Calculated properties

compound; symmetry; system; theory; remark; result
BuSH adsorbed on Si(100)-(2×1), with one Cl on each dimer atom; -; coverage 0.85 per nm², intact; ωB97M-V//r²SCAN+rVV10; not checked against measurements; adsorption energy E_ads (negative = exothermic) -0.39 eV
*MoOI → *MoO + *I over Mo(110); -; -; harmonic transition-state theory on optB88-vdW//rev-vdW-DF2; the same calculation in rev-vdW-DF2 missed its lab check on barriers; "base-10 logarithm of the forward reaction rate constant in s⁻¹ at 200 °C 9.3; base-10 logarithm of the forward reaction rate constant in s⁻¹ at 300 °C 9.8; base-10 logarithm of the forward reaction rate constant in s⁻¹ at 400 °C 10.2; log10 of the reverse reaction rate per site in s⁻¹ at unit coverages and 300 °C 11.7"
a Si dangling bond (backed by two Si and one O) near the interface of HfO2/SiO2 on Si(001); -; 0.6 Å into the Si from interface 1, the upper (001) face of Si against SiO2; HSE06 hybrid DFT; one site in one model; "total spin moment in charge state -1 0.00 μ_B; shortest bond distance from the Si atom, to a neighbouring O, charge state -1 1.739 Å; q_IAO(Si), charge state -1 0.17 e"
pristine CoSi2(111) terminated by a complete Si–Co–Si triple layer; -; "Cl atom (in Cl3Hf; bonded to Hf, and to Si of the surface; one of 2 alike) of reacted HfCl4 (split into Cl3Hf (on Co and Si) and Cl (on Co and Si)), coverage 0.91 per nm²"; r²SCAN on r²SCAN+rVV10 geometries; other products may be lower; "initial-state Bader charge of Cl (no core hole) -0.66 e; final-state partial charge on Cl from Bader analysis, including the charge of the core hole -0.06 e; adsorbate's uptake of Bader electrons in response to core ionisation (overstates the charge transfer) 0.57"
tetragonal CuAl2; I4/mcm, no. 140; manganese substituting for copper, rich limits set by the pure elements or spontaneous vacancies, ignoring other compounds; r2SCAN meta-GGA; not checked against measurements; "Mn impurity formation energy in the Cu-rich limit, referenced to bulk Mn 0.37 eV; Mn impurity formation energy in the Al-rich limit, referenced to bulk Mn -0.11 eV"
amorphous In-Ga-Zn oxide (In:Ga:Zn = 3:1:2); -; "Zn atom (bonded to 4 O; 2.90 Å from the defect) at an O vacancy (charge +2; the missing O was bonded to 3 In and 1 Zn; nearest metals In at 2.4 Å, In at 2.4 Å, In at 2.4 Å, Zn at 2.9 Å and In at 3.2 Å)"; LAK on r²SCAN geometries; "such values missed their lab check; a learned potential made the glass"; ⁶⁷Zn NQCC (C_Q) -23.5 MHz
a-In–Ga–Zn–O with cation ratio In:Ga:Zn = 1:3:2; -; "Ga atom (neighbours O at 1.85, 1.87, 1.92, 2.01 and 2.07 Å; nearest metal Ga at 2.80 Å; 5.24 Å from the defect) at an O vacancy (charge +1; the missing O was bonded to 2 In, 1 Ga and 1 Zn; nearest metals In at 2.0 Å, In at 2.0 Å, Ga at 2.2 Å, Zn at 2.5 Å and Zn at 3.6 Å)"; r2SCAN meta-GGA; "a learned potential made the glass; this form is never the stable one in HSE06"; "l = 0 component of the spin population in the atom's PAW augmentation sphere 0.003 electrons; p-orbital spin population in the atom's PAW sphere 0.002 electrons; d spin density integrated over the atom's PAW sphere 0.001 electrons"
MoO2Cl2 on unpassivated In0.5Ga0.5As(110); -; coverage 0.69 per nm², intact; RPBE-D3//r²SCAN+rVV10; "the same calculation in r2SCAN+rVV10 missed its lab check; the alloy is an ordered stand-in"; adsorption energy E_ads (negative = exothermic) -1.33 eV
gas-phase dissociative ionization e⁻ + MoCl3(NCMe) → MoCl2(NCMe)⁺ (rearranged) + Cl + 2 e⁻; -; NCMe: acetonitrile; PBE0-D3(BJ)//ωB97X-D3(BJ); not checked against measurements; 0 K thermochemical limit for the reaction 10.46 eV
clean TiN(100) surface; -; inhibitor layer of methanethiol (bound by MeSH → CH3S* + ½ H2), 1.78 nm² cell; optB88-vdW//r²SCAN+rVV10; "r2SCAN+rVV10 missed its lab check on layers' densities and losses; its electronic state is in doubt"; "incremental reaction energy per molecule from 3.9 to 5 molecules per nm² -1.19 eV; incremental reaction energy per molecule from 5 to 5.6 molecules per nm² -1.10 eV; incremental reaction energy per molecule from 5.6 to 6.2 molecules per nm² -0.48 eV; incremental reaction energy per molecule from 6.2 to 6.7 molecules per nm² -0.24 eV"
SiO2/4H-SiC(1-100) interface; -; "O atom (bonded to 2 Si at 1.61 to 1.62 Å with an angle of 147°; 6.0 Å into the amorphous SiO2 from the interface) in a stack"; r²SCAN ΔSCF on HSE06 geometries; "atoms' shifts narrowly missed their lab check; one small model of the interface"; O 1s core-electron binding energy shift (ΔCEBE), with the a-SiO2 interior average set to zero 0.04 eV
4H-SiC; P63mc, no. 186; hydrogen-carbon pair (H_i–C_i), 4H polytype, charge +1, Cs symmetry, atom: the defect's H, with 1 C as neighbours; r2SCAN meta-GGA; -; "largest principal self-force constant with all other atoms frozen 30.2 eV/Å²; on-site force constant along the intermediate principal axis (all other atoms fixed) 7.46 eV/Å²; lowest eigenvalue of the single-atom Hessian (all other atoms frozen) 4.98 eV/Å²; ΔZPE (H − D, harmonic approximation) 96 meV"
α-GaN; -; gold interstitial, in its lowest form at each charge; HSE06 hybrid DFT; not checked against measurements; "formation enthalpy change ΔHf of the defect (q = +1, EF = E_VBM) at -1.5% hydrostatic volumetric strain 437 meV; formation enthalpy change ΔHf of the defect (q = +1, EF = E_VBM) at +1.5% hydrostatic volumetric strain -423 meV; strain-induced shift in formation energy under -2% in-plane biaxial strain on (001), q = +1, EF = E_VBM 724 meV; strain-induced shift in formation energy under +2% in-plane biaxial strain on (001), q = +1, EF = E_VBM -693 meV; change in defect formation energy at -1% strain under uniaxial stress along [100] for charge state +1, most favorable orientation, Fermi level at the VBM 115 meV; change in defect formation energy at +1% strain under uniaxial stress along [100] for charge state +1, most favorable orientation, Fermi level at the VBM -132 meV"
tetragonal TaTe4; P4/mcc, no. 124; r2SCAN structure; r²SCAN + SOC + Boltzmann transport with a constant mean free path; "not checked against measurements; without dispersion, so weakly bound layers or chains may lie too far apart"; "transverse orbital magnetoresistance ratio averaged over three axes for field times mean free path of 100 T nm 1.3 %; transverse orbital magnetoresistance ratio averaged over three axes for field times mean free path of 1000 T nm 37 %; ordinary (orbital) longitudinal magnetoresistance averaged over three axes at a field–mean-free-path product of 100 T nm 0.66 %; ordinary (orbital) longitudinal magnetoresistance averaged over three axes at a field–mean-free-path product of 1000 T nm 19 %"
gas-phase reaction Ge2H6 → GeH(GeH3) + H2; -; -; CCSD(T)//PBE0-D3(BJ); the same calculation in ωB97M-V missed its lab check; Δ‡H at 298 K (one step) 188.5 kJ mol⁻¹
orthorhombic ZrAl; Cmcm, no. 63; zirconium on the aluminum site; RPBE + dilute-defect thermodynamics with r²SCAN vibrations; not checked against measurements; "log₁₀ of the thermal-equilibrium defect concentration per lattice site at 400 °C at exact stoichiometry -8.8; log₁₀ of the thermal-equilibrium defect concentration per lattice site at 400 °C for an 0.2 at.% Al excess -14.9; log₁₀ of the thermal-equilibrium defect concentration per lattice site at 400 °C for an 0.2 at.% Zr excess -2.7"